DFT results

crystal  symmetry  method  result
monoclinic NH<sub>4</sub>C<sub>2</sub>HO<sub>4</sub>  P2<sub>1</sub>/c  r2SCAN+rVV10  elastic stiffness constant C<sub>44</sub> 8.6 GPa; elastic stiffness constant C<sub>55</sub> 21.9 GPa; elastic stiffness constant C<sub>66</sub> 10.1 GPa; elastic stiffness constant C<sub>15</sub> 13.4 GPa; elastic stiffness constant C<sub>25</sub> 9.5 GPa; elastic stiffness constant C<sub>35</sub> 17.0 GPa
monoclinic Ca<sub>2</sub>Ga<sub>2</sub>GeO<sub>7</sub>  P2<sub>1</sub>  HSE06  calculated minimum vertical gap between the valence and conduction bands 5.09 eV; calculated band gap with SOC 4.99 eV
NiRuSe4  P21/c  r2SCAN shifted to the HSE06 gap  long-wavelength refractive index 3.89; electronic dielectric constant 15.1; n at 589 nm 4.74; long-wavelength refractive-index anisotropy 0.198; birefringence (λ = 589 nm) 0.357; photon energy at which the direct absorption coefficient reaches 1 μm⁻¹ 1.09 eV
Ba2CrTaS6  R-3m  r2SCAN shifted to the HSE06 gap  n<sub>⊥c</sub> (λ = 589 nm) 3.85; index of refraction for c-polarized light (589 nm) 4.13
trigonal ordered Mg<sub>3.5</sub>Zn<sub>0.5</sub>Pd  P3m1  r²SCAN  elastic stiffness constant C<sub>11</sub> 91.8 GPa; elastic stiffness constant C<sub>12</sub> 45.4 GPa; elastic stiffness constant C<sub>13</sub> 32.9 GPa; elastic stiffness constant C<sub>33</sub> 92.4 GPa; elastic stiffness constant C<sub>44</sub> 19.2 GPa; elastic stiffness constant C<sub>14</sub> 0.8 GPa
tetragonal BaMg<sub>2</sub>NiIn  P4/mmm  r²SCAN  imaginary part of the dielectric constant due to interband transitions at 3 eV 13; imaginary part of the dielectric constant due to interband transitions at 5 eV 4.1
Sc3ZrS4  P2/c  r²SCAN  unscreened Drude plasma frequency ħω_p 4.87 eV; minimum unscreened plasma energy over polarizations 4.15 eV; lowest-energy plasmon 3.03 eV; photon-energy span of the clear window above the plasmon 0.06 eV; plasmonic FOM (−Re ε/Im ε) at 633 nm 2.2; solar absorptance at zero transmittance 25 %
orthorhombic C<sub>7</sub>NBrF<sub>4</sub>  Pna2<sub>1</sub>  r2SCAN+rVV10  ΔH<sub>f</sub> -0.4 eV/atom
YCuAl11  C2/m  r²SCAN  reflectance at 450 nm 80 %; reflectance at 550 nm 80 %; reflectance at 633 nm 81 %; reflectance at 650 nm 81 %
tetragonal CaTiO<sub>3</sub>  P4mm  r²SCAN  Ti quadrupolar coupling magnitude 12.8 MHz; highest-frequency Ti NQR line 2.74 MHz
monoclinic CdGa<sub>2</sub>Cl<sub>8</sub>  C2/m  r2SCAN+rVV10  ΔH<sub>f</sub> -1.4 eV/atom
cubic ordered Cd<sub>0.75</sub>Zn<sub>0.25</sub>Te  P-43m  r2SCAN+rVV10  m<sub>e</sub>* 0.11 m_e
orthorhombic DyCd<sub>3</sub>  Cmcm  r²SCAN  ρλ figure of merit along the worst transport axis 20.8 ×10⁻¹⁶ Ω m²
orthorhombic Y<sub>2</sub>ScCu<sub>4</sub>Ge<sub>4</sub>  Immm  r²SCAN  D(E<sub>F</sub>) 0.19 per eV per atom
monoclinic ErCl<sub>3</sub>  C2/m  r2SCAN+rVV10  K/μ 1.98; longitudinal sound velocity 2.43 km s⁻¹; v<sub>t</sub> 1.33 km s⁻¹; average speed of sound 1.49 km s⁻¹; Debye temperature 144 K; lower limit of lattice thermal conductivity 0.30 W/(m·K)
cubic TlBi<sub>3</sub>F<sub>10</sub>  Fm-3m  r2SCAN with spin–orbit coupling  valence-band spin splitting 0.00 meV; valence-band spin-splitting constant 0.00 eV Å; spin-orbit-induced spin splitting in the conduction band 0.00 meV; conduction band spin splitting parameter α<sub>c</sub> 0.00 eV Å
orthorhombic La<sub>2</sub>YSbO<sub>7</sub>  Imma  r2SCAN shifted to the HSE06 gap  RI at 589 nm (along a) 1.98; refractive index n along [010] at λ = 589 nm 1.99; index of refraction for c-polarized light (589 nm) 1.99
Sc7S  Cmcm  r²SCAN  log-log slope of magnetic moment versus volume 0.97; bulk modulus B 64.4 GPa
tetragonal GaCrNbO<sub>6</sub>  P4<sub>2</sub>nm  r2SCAN+U  average atomic basin volume of gallium from Bader analysis 7.0 Å3; average atomic basin volume of chromium from Bader analysis 6.8 Å3; average atomic basin volume of niobium from Bader analysis 8.8 Å3; average atomic basin volume of oxygen from Bader analysis 11.8 Å3
orthorhombic CaAu<sub>4</sub>Zn  Cmcm  r²SCAN  plasma frequency ω<sub>p</sub> 5.69 eV; √⟨v_F²⟩ 8.58 ×10⁵ m/s; ρ<sub>0</sub> × λ 13.8 ×10⁻¹⁶ Ω m²; minimum plasma frequency 5.34 eV; maximum plasma frequency 6.09 eV; electrical resistivity times electron mean free path (ρ·λ) for transport along the best axis 12.2 ×10⁻¹⁶ Ω m²
TlAc(SeO4)2  C2/m  HSE06  calculated bandgap 5.3 eV
trigonal Cs<sub>6</sub>Po<sub>2</sub>O  P-3m1  r2SCAN+rVV10  Cs–O nearest-neighbor distance 2.85 Å; Cs–Po nearest-neighbor distance 3.95 Å
tetragonal LuAg<sub>4</sub>  I4/m  r²SCAN  shear modulus 33.8 GPa; Young's modulus (Y) 91.0 GPa; lateral contraction ratio ν 0.35; density 10.8 g/cm³; bulk modulus B 98.2 GPa; universal elastic anisotropy index 1.9
LiThF5  I41/a  r²SCAN  EFG tensor eigenvalue V<sub>zz</sub> for Li -0.088 ×10²¹ V/m²; EFG asymmetry parameter η at the Li site 0.42; Li quadrupolar coupling magnitude 0.086 MHz; highest-frequency Li NQR line 0.044 MHz; EFG tensor eigenvalue V<sub>zz</sub> for Th -21.3 ×10²¹ V/m²; EFG asymmetry parameter η at the Th site 0.84